Calculated properties

compound  symmetry  system  theory  remark  result
MgNbPt2  P4/mmm  -  r²SCAN+SOC  doubtful  near-Fermi-level density of states (DOS, window half-width ≈ 0.2 eV) 0.393 states/eV per atom
BaAu2Si2  I4/mmm  -  optPBE-vdW  -  near-Fermi-level density of states (DOS, window half-width ≈ 0.2 eV) 0.388 states/eV per atom; polycrystalline shear modulus in the Voigt-Reuss-Hill approximation 34.27 GPa; Young's modulus (Voigt–Reuss–Hill average) 89.07 GPa; elastic constant C<sub>11</sub> 105.0 GPa; elastic constant C<sub>12</sub> 51.76 GPa; elastic constant C<sub>13</sub> 59.23 GPa
AgAl<sub>2</sub>IO<sub>3</sub>  Cm  -  optB88-vdW  -  near-Fermi-level density of states (DOS, window half-width ≈ 0.2 eV) 0.081 states/eV per atom
Fe<sub>2</sub>Ge<sub>2</sub>La  I4/mmm  -  DFT (PBEsol)  -  near-Fermi-level density of states (DOS, window half-width ≈ 0.2 eV) 0.841 states/eV per atom
INSn  P4/nmm  -  r²SCAN+D3(BJ)  -  near-Fermi-level density of states (DOS, window half-width ≈ 0.2 eV) 0.467 states/eV per atom
Hf<sub>2</sub>S  P6<sub>3</sub>/mmc  -  r2SCAN meta-GGA  -  near-Fermi-level density of states (DOS, window half-width ≈ 0.2 eV) 0.413 states/eV per atom; unscreened plasma energy averaged over polarisation directions 2.975 eV; ħω_p,ab 2.966 eV; intraband plasma energy for polarisation parallel to the c axis 2.993 eV; orientationally averaged ρλ figure of merit 24.68 10⁻¹⁶ Ω m²; basal-plane resistivity scaling figure of merit (ρ<sub>0λ</sub>) 23.81 10⁻¹⁶ Ω m²
AsSiTe<sub>2</sub>Ti<sub>2</sub>  P-4m2  -  SCAN+rVV10  -  near-Fermi-level density of states (DOS, window half-width ≈ 0.2 eV) 0.327 states/eV per atom
Cu<sub>2</sub>Se<sub>3</sub>Si  Imm2  pressurized to 0.5 GPa  r2SCAN meta-GGA  -  near-Fermi-level density of states (DOS, window half-width ≈ 0.2 eV) 0.072 states/eV per atom
ordered TlOCl<sub>0.5</sub>I<sub>0.5</sub>  Pmm2  ε<sub>biax</sub> = +1.2% in the (001) plane  DFT-LDA  -  near-Fermi-level density of states (DOS, window half-width ≈ 0.2 eV) 0.143 states/eV per atom
Fe<sub>2</sub>Mn<sub>2</sub>NiPd  P2/m  -  DFT (PBEsol)  doubtful  near-Fermi-level density of states (DOS, window half-width ≈ 0.2 eV) 1.184 states/eV per atom; degree of spin polarisation around E<sub>F</sub> 2.12 %; polycrystalline shear modulus in the Voigt-Reuss-Hill approximation 120.2 GPa; Young's modulus (Voigt–Reuss–Hill average) 288.9 GPa; highest spin moment of any atom 1.357 μ_B; Poisson's ratio ν<sub>H</sub> in the Hill approximation 0.202
As<sub>2</sub>BaCuSr  Cmc2<sub>1</sub>  strained +1.5% in shear between [001] and [010]  BEEF-vdW  doubtful: it relaxed to a cell whose proportions differ from the given one's by over 8%  near-Fermi-level density of states (DOS, window half-width ≈ 0.2 eV) 0.667 states/eV per atom; E(ε) − E(0) 0.345 meV atom⁻¹; shearing stress (τ) 0.242 GPa
Ag<sub>5</sub>La  F-43m  -  WC  -  near-Fermi-level density of states (DOS, window half-width ≈ 0.2 eV) 0.569 states/eV per atom